Simulation summary

rev-vdW-DF2 gives the reaction Ni(CH2CHCH2)(Cp)* → Ni(CH2CHCH2)* + (Cp)* on Ni/Si-terminated NiSi(111) precovered with 2.6 Si per nm² (1.16 nm² cell) (remark: this method missed its lab check on clean surfaces' barriers; the clean surface was searched harder than the layer; DFT didn't follow the whole path; the clean surface's value is doubtful; it binds differently on the clean surface) a ΔE<sub>TS</sub> relative to the clean surface (gas-phase reference for both) of 0.59 eV.
r²SCAN+rVV10 predicts that the reaction Hf(NMe2)4 → Hf(NMe2)3* + NMe2* (dissociative adsorption) on bare bixbyite In2O3(111) (1.78 nm² cell) (remark: the saddle covers only a later part of the step) has a change in activation energy on including ZPE, with the adsorbed state as the initial state of -0.02 eV and a ZPE correction to the apparent activation barrier, measured from the separated reactants of -0.02 eV.
r²SCAN-D4/SMD//B3LYP-D4 gives the aqueous oxidation of the In-P bond of InCl2(H2O)-PH2 (a cluster model of InP) by H2O2 (3 further explicit waters, etchant at 1 mol/L, multistep oxidation) (remark: this method missed its lab check; includes the metal's uptake of water; the metal may hold too few waters) a ΔG of the reactant complex vs. separated reactants (25 °C) of 7.9 kJ/mol, a Gibbs free energy of the first transition state (H transfer) relative to the separated reactants at 25 °C of 68.8 kJ/mol, a Gibbs energy of the first intermediate relative to the separated reactants (with the bond whole and no new group other than water on the metal, 25 °C) of 22.8 kJ/mol, a ΔG<sub>TS2</sub> (In-O bond forming + H transfer, T = 25 °C, relative to the free reactants) of 66.6 kJ/mol, a relative free energy of the bond-intact second intermediate bearing a new non-aqua ligand on the metal (25 °C, sum of isolated reactants set to zero) of 16.3 kJ/mol and a Gibbs energy of the third transition state relative to the separated reactants (P-O forms, In-P breaks and O-O breaks, 25 °C) of 54.0 kJ/mol.
HSE06 (partly with r²SCAN force constants) + T-matrix and Boltzmann transport gives Se on O's site in alpha-Al2O3 in R-3c (neutral, 1e20 defects/cm³, 300 K, relaxation-time approximation) (remark: the same calculation in r2SCAN missed its lab check) a frequency below which phonons carry 50% of the heat of 4.0 THz and a cutoff phonon mean free path for 50% accumulation of κ<sub>lat</sub> of 46 nm.
r2SCAN meta-GGA predicts that Dy-doped wurtzite GaN with Dy on 16.7% of cation sites (stress-free, one quasi-random Ga40Dy8N48 cell) (remark: not checked against measurements) has a static dielectric constant perpendicular to c at fixed strain of 10.64 and a low-frequency dielectric constant for E ∥ c, clamped cell of 12.46.
r2SCAN meta-GGA predicts that interstitial Mo in amorphous Zr<sub>2</sub>Al<sub>2</sub>O<sub>7</sub> (charge +4, Fermi level at mid-gap, mean over cells' lowest sites) (remark: not checked against measurements; a learned potential made the glass) has a heat of solution relative to bulk Mo of 1.12 eV and a dissolution energy with respect to a free Mo atom of -4.49 eV.
DFT-LDA predicts that polar o-Hf<sub>0.5</sub>Zr<sub>0.5</sub>O<sub>2</sub> co-doped on the cation sublattice with Ga (12.5%) and Ta (12.5%) (stress-free, one quasi-random Hf12Zr12Ga4Ta4O64 cell, single domain, axis 1 the long one and 3 along the polarization as counted from fluorite) (remark: not checked against measurements) has a C<sub>11</sub> of 329 GPa, a C<sub>22</sub> of 371 GPa, a C<sub>33</sub> of 381 GPa, a C<sub>23</sub> of 131 GPa, a C<sub>13</sub> of 100 GPa and a C<sub>12</sub> of 124 GPa.
scalar-relativistic r²SCAN gives a neutral Kr atom interacting with a neutral Pb atom in vacuum (lowest electronic state found) an energy difference ΔE between the second-lowest and lowest electronic configurations found at a separation of 3 Å of 0.71 eV and an energy difference ΔE between the second-lowest and lowest electronic configurations found at a separation of 3.25 Å of 0.43 eV.
r²SCAN-D4//ωB97X-D3(BJ) predicts that the gas-phase dissociative ionization e⁻ + IrO2Br → IrO2⁺ + Br + 2 e⁻ (remark: not checked against measurements) has a thermodynamic energy threshold E<sub>thr</sub> at 0 K of 13.73 eV.
rev-vdW-DF2 predicts that SiH<sub>3</sub>SiH<sub>2</sub> on the Si-terminated IrSi(011) surface (axes b < a < c) (remark: this method missed its lab check; an adsorbate has partly split) has a formation energy w.r.t. SiH<sub>4</sub>(g) + H<sub>2</sub>(g) of -2.03 eV.
ωB97M-V//ωB97X-D3(BJ) gives gaseous W(NH2) (name: amidotungsten) a W 6s AO contribution to the excess-electron MO (optimized anion) of 77 %, a W 5d AO contribution to the excess-electron MO (optimized anion) of 7 %, a fraction of the relaxed anion's excess-electron orbital outside the occupied free-atom shells of 14 % and an RMS radius of the excess-electron orbital in the relaxed anion of 2.5 Å.
r2SCAN meta-GGA gives a Zn atom (bonded to 5 O; to 4 O without the defect; 3.23 Å from the defect) at an O vacancy (charge 0; the missing O was bonded to 1 In, 1 Ga and 1 Zn; nearest metals Zn at 2.2 Å, In at 2.2 Å, Ga at 2.6 Å, Zn at 3.2 Å and Zn at 3.3 Å) in low-density a-InGaZnO<sub>4</sub> (ρ = 5.53 g/cm³) (remark: not checked against measurements; a learned potential made the glass; it may ionize in a larger cell; with the core hole its sign may differ) a ΔE<sub>B</sub>(Zn 1s, initial state) with respect to the pristine-film Zn average of -0.25 eV and a change in the atom's initial-state Zn 1s binding energy on introducing the defect of -0.33 eV.
r²SCAN+rVV10 predicts that a free-standing (010) film of 8 cation layers cut from brookite (Pbca) TiO2 (indexed on a 9.2 × 5.4 × 5.1 Å cell, bare) (remark: not checked against measurements; the k-mesh can miss a band edge) has a bulk-referenced electron affinity (average of the two surfaces) of 4.72 eV.
HSE06 on r²SCAN geometries predicts that a Ga atom (bonded to 4 O; 2.14 Å from the defect) at an O vacancy (charge 0; the missing O was bonded to 3 Ga; nearest metals Ga at 1.4 Å, Ga at 1.7 Å, Ga at 2.1 Å, Ga at 3.5 Å and Ga at 3.5 Å) in amorphous indium gallium zinc oxide with an atomic ratio of In:Ga:Zn = 1:3:2 (remark: such values missed their lab check; a learned potential made the glass) has a ⁷¹Ga NMR quadrupolar coupling parameter C_Q of -20.9 MHz.
DFT (PBEsol) predicts that polar o-Hf<sub>0.5</sub>Zr<sub>0.5</sub>O<sub>2</sub> co-doped on the cation sublattice with La (6.25%) and P (6.25%) (stress-free, one quasi-random Hf14Zr14La2P2O64 cell) (remark: the polar phase is strongly distorted; a more distorted form of the stress-free polar phase is lower; linear only in small fields) has an average low-frequency dielectric constant at constant strain of 36.5, a static dielectric constant for E ∥ a (long axis), clamped cell of 23.1, a static dielectric constant along b at fixed strain of 34.2 and an ε<sub>c</sub> at fixed strain (static, polar axis) of 52.1.
transition-state theory on rev-vdW-DF2//r²SCAN+rVV10 gives the reaction Mo(PhEt)2 → Mo(PhEt)* + PhEt (Mo(PhEt)2 = bis(ethylbenzene)molybdenum) on AlN(0001) with 3/4 ML NH<sub>2</sub> and 1/4 ML NH<sub>3</sub> on the top-layer Al atoms (1.00 nm² cell, gas at 10 Pa) (remark: this method missed its lab check on sticking probabilities; a lower path may exist; from a constrained structure, not a true saddle; the polar slab has an unscreened field; with estimated vibrations) an Arrhenius activation energy for reaction from the adsorbed state (250 °C) of 1.50 eV and a decadic logarithm of the rate coefficient in s⁻¹ for reaction out of the adsorbed state at 250 °C of -3.3.
r²SCAN-D4//ωB97X-D3(BJ) gives an intermediate of the gas-phase silylation Rh(CH2CHCHCH2)Cp + SiH4 → Rh(CH2CHCHCH2)(SiH3) + CpH (singlet, whose only reacting bonds are the old Rh-C and the new Rh-Si, off the path) (remark: not checked against measurements) an enthalpy relative to the separated reactants at 298 K of -34.6 kJ/mol.
HSE06 hybrid DFT predicts that wurtzite Al<sub>0.67</sub>Sc<sub>0.33</sub>N with 8.33% Zn on the cation sublattice and 8.33% O on the anion sublattice (stress-free, one quasi-random Al28Sc16Zn4N44O4 cell) (remark: the same calculation in r2SCAN+rVV10 missed its lab check) has an ε<sub>∞</sub>,⊥ of 4.72 and a high-frequency dielectric constant parallel to the c axis of 4.97.
ωB97M-V//ωB97X-D3(BJ) predicts that gaseous CuCl2 (name: copper dichloride) has an E(cation, rearranged minimum) − E(cation, neutral geometry) of -0.69 eV and an E(anion//anion) − E(anion//neutral) of -0.05 eV.
rev-vdW-DF2 predicts that SiF<sub>2</sub>(CH<sub>3</sub>)<sub>2</sub>/Ru(0001) has a ZPE change on adsorption of 0 eV, a total net Bader charge summed over the adsorbate atoms of -0.06 e, a ΔΦ (after minus before adsorption) at one adsorbate per 1.02 nm² of -0.34 eV and a wavenumber of the stiffest harmonic adsorbate mode of 3023 cm⁻¹.
harmonic transition-state theory on RPBE//rev-vdW-DF2 gives *N<sub>2</sub>H<sub>4</sub> → *NH<sub>2</sub>NH + *H over Ni(111) a decadic logarithm of the forward rate coefficient in s⁻¹ at 200 °C of 5.2, a decadic logarithm of the forward rate coefficient in s⁻¹ at 300 °C of 6.6, a decadic logarithm of the forward rate coefficient in s⁻¹ at 400 °C of 7.7, a log₁₀(k_−1/s⁻¹), reverse step, per site with θ = 1 for each reacting adsorbate, T = 300 °C of 3.0 and a log10 of the fraction of gas-phase collisions with the surface that lead to reaction at 300 °C of -7.6.
optB88-vdW//r²SCAN+rVV10 predicts that the reaction [Cl]* + Hf(NMe2)4 → NMe2* + [Cl]Hf(NMe2)3 (Hf(NMe2)4 = tetrakis(dimethylamido)hafnium) at a full inhibitor layer of chlorotrimethylsilane (bound by SiMe3Cl → SiC3H9* + Cl*; 2.0 per nm²) on bare W(110) (1.48 nm² cell) (remark: not checked against measurements) has an E(adsorbed products) − E(separated reactants) of -0.68 eV and a ΔE, separated reactants → separated products of 0.26 eV.
RPBE ΔSCF on r²SCAN+rVV10 geometries gives a surface Si atom (bonded to 3 Co and 3 Si, and to Cl of the adsorbate; 0.1 Å below the adsorbate-free surface's top heavy atom; one of 3 alike) beside intact adsorbed BCl3 on Si-terminated bare CoSi<sub>2</sub>(111) surface (outermost trilayer Si-Co-Si) (coverage 0.91 per nm²) (remark: its lab check passed, but had no case like this; at best metastable, as a reacted form is lower) an E<sub>B</sub>(Si 2p3/2) (E<sub>F</sub> = 0, calibrated to one experimental line) of 99.58 eV and a ΔBE(Si 2p3/2) vs. the substrate peak of 0.08 eV.
r²SCAN+rVV10//rev-vdW-DF2 gives solid Zr(C5H5)2(CH3Se)2 (CH3Se has SMILES C[Se-]) (molecular crystal, space group P41212, 4 formula units per primitive cell, hypothetical packing copied from the Hf analogue) (remark: the same calculation in rev-vdW-DF2 missed its lab check on differences between like compounds) a ΔE<sub>sub</sub> (static, no vibrations) of 127.9 kJ/mol and a heat of sublimation at 298 K (approximated as static energy − 2RT) of 123.0 kJ/mol.
r2SCAN meta-GGA predicts that Be-substituted InP (F-43m, 3.7% Be occupancy on the In site, 7.3×10²⁰ cm⁻³) (periodic array of neutral dopants, at the undoped r2SCAN+rVV10 lattice, no spin-orbit coupling) (remark: not checked against measurements) has a Fermi level position below the valence band maximum of 0.186 eV and a Fermi level position below the conduction band minimum of 1.282 eV.
r²SCAN+rVV10 gives Ta_6 on unpassivated Si(100) p(2×2) (buckled-dimer reconstruction) (lowest form found, unreacted with the surface) (remark: this method missed its lab check; an atom lies within the surface; a larger cell may hold a lower, longer shape; rests on an intact structure that is metastable against reacting with the surface; the flat form isn't level) a formation energy per metal atom (reference: bulk metal) of 1.02 eV, an E<sub>b</sub>/n relative to isolated gas-phase atoms (positive = bound) of 7.29 eV, a splitting energy into 4-atom + 2-atom adsorbed clusters of 1.28 eV and a splitting energy into 3-atom + 3-atom adsorbed clusters of 1.91 eV.
HSE06 on r²SCAN geometries gives an O atom (bonded to 3 Ga at 1.80 to 1.91 Å) in amorphous In-Ga-Zn oxide (In:Ga:Zn = 1:2:1) (defect-free, quenched sample 1) (remark: such values missed their lab check; a learned potential made the glass) a ¹⁷O NMR quadrupolar coupling parameter C_Q of 5.55 MHz.
r2SCAN meta-GGA gives polar orthorhombic Hf<sub>0.5</sub>Zr<sub>0.5</sub>O<sub>2</sub> doped with 6.25% Y (cation-site basis) with both compensating (1.56%) and uncompensated (3.12%) vacancies on the O sites (stress-free, one quasi-random Hf15Zr15Y2O61 cell, uniform polarization reversal with the polar and spacer layers swapping roles) (remark: not checked against measurements; an electronic state is unsure) a ΔE between final and initial polarization states, E<sub>final</sub> − E<sub>initial</sub>, with dopants kept on their original sites of 19.1 meV per formula unit and a P<sub>s</sub> = ΔP/2 along the c axis of 42.9 μC/cm2.
r2SCAN meta-GGA gives copper at the coincidence-lattice interface of rhodium (111) with the tantalum-terminated (0001) face of WC-type TaN (one solute atom per 1.00 nm², matched at 16:13 surface cells, rotated by 13.9°, TaN strained by 1.5% and 1.5%) (remark: not checked against measurements; an idealized interface, with no sites tried inside the TaN) a minimum segregation energy over all sites, relative to a substitutional site in bulk Rh (negative if bound) of -0.20 eV.
HSE06 hybrid DFT predicts that palladium ad-atom on a single freestanding sheet of 2H-phase MoS<sub>2</sub> (remark: such sites, shapes and spins missed their lab check) has a height of palladium above the surface atomic plane of the 2D layer (charge state 0) of 1.35 Å and a Bader (QTAIM) charge of the Pd atom, q = 0 of 0.15 e.
r²SCAN+rVV10 predicts that the removal of one surface atom as AlI3(g) on initially clean Al(110) after adsorption of 8.9 I atoms per nm² (0.90 nm² cell) (remark: not checked against measurements; a rebuilt layer, which a real surface needn't reach; an upper bound) has a ΔE<sub>rem</sub> (minimum over sites found, any ligands supplied by the surface) of 1.21 eV.
r²SCAN+rVV10 predicts that H<sub>2</sub>S adsorbed on Si-CH<sub>3</sub>-terminated a-SiO<sub>2</sub> (4.1 Si-CH<sub>3</sub> nm⁻²) (coverage 0.69 per nm², intact) (remark: one small patch, and a learned potential made the glass) has a q<sub>ads</sub> (Bader, net) of 0.01 e and a vacuum level shift upon adsorption of 0.16 eV.